Calculated properties

| Formula | Case | Theory | Remark | Result |
|---|---|---|---|---|
| gaseous WCl5(py) | name: pentachloro(pyridine)tungsten | G0W0@ωB97X-D3(BJ)//ωB97X-D3(BJ) | not checked against measurements | negative of the energy of occupied level 25 relative to vacuum, counted from the highest, degenerate levels grouped 24.8 eV; negative of the energy of occupied level 26 relative to vacuum, counted from the highest, degenerate levels grouped 25.1 eV; negative of the energy of occupied level 27 relative to vacuum, counted from the highest, degenerate levels grouped 25.2 eV; negative of the energy of occupied level 28 relative to vacuum, counted from the highest, degenerate levels grouped 26.4 eV; negative of the energy of occupied level 29 relative to vacuum, counted from the highest, degenerate levels grouped 30.5 eV |
| gaseous Rh(thd) | name: (2,2,6,6-tetramethyl-3,5-heptanedionato)rhodium | G0W0@ωB97X-D3(BJ)//ωB97X-D3(BJ) | not checked against measurements; a ground state's spin is unsure; spin-contaminated | negative of the energy of occupied level 25 relative to vacuum, counted from the highest, degenerate levels grouped 20.7 eV; negative of the energy of occupied level 26 relative to vacuum, counted from the highest, degenerate levels grouped 22.2 eV; negative of the energy of occupied level 27 relative to vacuum, counted from the highest, degenerate levels grouped 23.4 eV; negative of the energy of occupied level 28 relative to vacuum, counted from the highest, degenerate levels grouped 25.6 eV; negative of the energy of occupied level 29 relative to vacuum, counted from the highest, degenerate levels grouped 31.2 eV |
| gaseous 4-CF3C6H4NH2 | name: 4-(trifluoromethyl)aniline | G0W0@ωB97X-D3(BJ)//ωB97X-D3(BJ) | not checked against measurements | negative of the energy of occupied level 25 relative to vacuum, counted from the highest, degenerate levels grouped 29.0 eV; negative of the energy of occupied level 26 relative to vacuum, counted from the highest, degenerate levels grouped 37.6 eV; negative of the energy of occupied level 27 relative to vacuum, counted from the highest, degenerate levels grouped 40.3 eV |
| gaseous Ru(Me-amd)(CO)2 | name: dicarbonyl(N,N'-dimethylacetamidinato)ruthenium | G0W0@ωB97X-D3(BJ)//ωB97X-D3(BJ) | not checked against measurements | negative of the energy of occupied level 25 relative to vacuum, counted from the highest, degenerate levels grouped 29.1 eV; negative of the energy of occupied level 26 relative to vacuum, counted from the highest, degenerate levels grouped 34.1 eV |
| gaseous RhCp(py) | name: (cyclopentadienyl)(pyridine)rhodium | G0W0@ωB97X-D3(BJ)//ωB97X-D3(BJ) | not checked against measurements | negative of the energy of occupied level 25 relative to vacuum, counted from the highest, degenerate levels grouped 28.3 eV |
| gaseous Co(CO)(NO)(CNMe) | name: carbonyl(methyl isocyanide)(nitrosyl)cobalt | G0W0@ωB97X-D3(BJ)//ωB97X-D3(BJ) | not checked against measurements; spin-contaminated | negative of the energy of occupied level 25 relative to vacuum, counted from the highest, degenerate levels grouped 30.5 eV; negative of the energy of occupied level 26 relative to vacuum, counted from the highest, degenerate levels grouped 33.5 eV; negative of the energy of occupied level 27 relative to vacuum, counted from the highest, degenerate levels grouped 34.5 eV |
| gaseous Ni(MeCp)(allyl) | name: (allyl)(methylcyclopentadienyl)nickel | G0W0@ωB97X-D3(BJ)//ωB97X-D3(BJ) | not checked against measurements | negative of the energy of occupied level 25 relative to vacuum, counted from the highest, degenerate levels grouped 26.8 eV |